Computed values

HSE06 on r2SCAN geometries run on glassy InGaZnO4, O atom (bonded to 2 In, 1 Ga and 1 Zn at 1.86 to 2.33 Å), defect-free, quenched sample 2 (remark: such values missed their lab check; a learned potential made the glass) finished: ¹⁷O quadrupolar coupling constant C_Q = 1.83 MHz
DFT (r2SCAN) run on amorphous InZnO_x (In/Zn = 1/3), O atom (bonded to 3 In and 1 Zn; 3.69 Å from the defect) at interstitial H (charge +1; as a hydroxyl; nearest metals Zn at 2.3 Å, Zn at 2.4 Å, Zn at 2.4 Å, Zn at 2.6 Å and Zn at 2.6 Å) (remark: such values missed their lab check; a learned potential made the glass) finished: ¹⁷O quadrupolar coupling constant C_Q = -1.87 MHz, electric field gradient asymmetry parameter = 0.79
DFT (r2SCAN) run on amorphous In-Ga-Zn-O (In:Ga:Zn = 2:1:1), O atom (bonded to 2 In and 1 Ga; 1.78 Å from the defect) at interstitial H (charge +1; as a hydroxyl; nearest metals In at 2.4 Å, In at 2.5 Å, Ga at 2.6 Å, In at 2.8 Å and In at 3.0 Å) (remark: such values missed their lab check; a learned potential made the glass; the sign means little, as η is near 1) finished: ¹⁷O quadrupolar coupling constant C_Q = -3.45 MHz, electric field gradient asymmetry parameter = 0.98
LAK on r2SCAN geometries run on amorphous In-Ga-Zn-O (In:Ga:Zn = 1:3:2), O atom (neighbours Ga at 1.82 Å (which has 4 O), Zn at 1.96 Å (5 O), Ga at 2.01 Å (5 O), Zn at 2.28 Å (4 O); 3.37 Å from the defect) at interstitial H (charge -1; as H on metal; nearest metals In at 1.8 Å, Zn at 2.2 Å, Zn at 2.9 Å, Zn at 2.9 Å and Ga at 3.1 Å) (remark: such values missed their lab check; a learned potential made the glass; usually not the lowest form at this charge; includes a lasting rearrangement of the glass) finished: ¹⁷O quadrupolar coupling constant C_Q = 3.78 MHz, electric field gradient asymmetry parameter = 0.63
DFT (r2SCAN) run on amorphous InGaO_x (In/Ga = 1/1), O atom (bonded to 2 In and 1 Ga; to 1 In and 2 Ga without the defect; 2.51 Å from the defect) at an O vacancy holding one H (charge +1; as H on metal; the missing O was bonded to 2 In and 2 Ga; nearest metals In at 2.2 Å, Ga at 2.4 Å, Ga at 2.4 Å, In at 2.8 Å and Ga at 3.4 Å) (remark: such values missed their lab check; a learned potential made the glass) finished: ¹⁷O quadrupolar coupling constant C_Q = 4.41 MHz, electric field gradient asymmetry parameter = 0.25
HSE06 on r2SCAN geometries run on amorphous In-Ga-Zn-O (In:Ga:Zn = 2:2:1), O atom (bonded to 1 In, 2 Ga and 1 Zn; to 1 In and 2 Ga without the defect; 2.98 Å from the defect) at interstitial H (charge -1; as H on metal; nearest metals Zn at 1.8 Å, In at 1.8 Å, Ga at 2.5 Å, Ga at 3.1 Å and In at 3.2 Å) (remark: such values missed their lab check; a learned potential made the glass; usually not the lowest form at this charge; the sign means little, as η is near 1) finished: ¹⁷O quadrupolar coupling constant C_Q = 3.10 MHz
HSE06 on r2SCAN geometries run on amorphous In-Ga-Zn-O (In:Ga:Zn = 4:2:3), O atom (bonded to 4 In at 2.12 to 2.27 Å), defect-free, quenched sample 4 (remark: such values missed their lab check; a learned potential made the glass) finished: ¹⁷O quadrupolar coupling constant C_Q = -3.56 MHz
HSE06 on r2SCAN geometries run on amorphous In-Ga oxide (In:Ga = 2:1), O atom (bonded to 2 In and 1 Ga; 3.02 Å from the defect) at interstitial H (charge -1; as H on metal; nearest metals In at 1.9 Å, In at 1.9 Å, In at 2.8 Å, In at 3.0 Å and In at 3.3 Å) (remark: such values missed their lab check; a learned potential made the glass; usually not the lowest form at this charge; includes a lasting rearrangement of the glass) finished: ¹⁷O quadrupolar coupling constant C_Q = 4.27 MHz